First-principles data

Task: estimate the harmonic transition-state theory on r²SCAN+rVV10//rev-vdW-DF2 result for the reaction Ti(N(CH3)2)3(Cp)* → Ti(N(CH3)2)2(Cp)* + N(CH3)2* on Si-terminated C54-TiSi2(111) precovered with 8.8 Si per nm² (1.82 nm² cell) (remark: the same calculation in rev-vdW-DF2 missed its lab check on clean surfaces' barriers; the surface itself rearranges; the search may have missed a lower arrangement of the layer; may be too fast, as any rise to the separated fragments isn't counted).
Answer: log10 of the forward rate constant in s⁻¹ (200 °C) 6.5, log10 of the forward rate constant in s⁻¹ (300 °C) 7.6, log10 of the forward rate constant in s⁻¹ (400 °C) 8.3 and log10 of the reaction probability per collision from the gas (300 °C) -0.1